Within DFT (r2SCAN), CaAu2 in P63/mmc is found to have a NN Au–Au separation of 2.73 Å and a shortest Ca–Au distance of 3.14 Å.

Within r2SCAN+rVV10, Ag2ZnAlSe4 in I-4 is found to have a shortest Al–Se distance of 2.39 Å, a shortest Zn–Se distance of 2.43 Å and a shortest Ag–Se distance of 2.60 Å.

Within r2SCAN+U, NaLiPu2Br8 in P2/m, no. 10 is found to have a shortest Li–Br distance of 2.75 Å, a shortest Pu–Br distance of 2.84 Å and a shortest Na–Br distance of 2.94 Å.

Within r2SCAN+rVV10, CeYSe3 in Cmcm is found to have a shortest Y–Se distance of 2.77 Å and a shortest Ce–Se distance of 2.93 Å.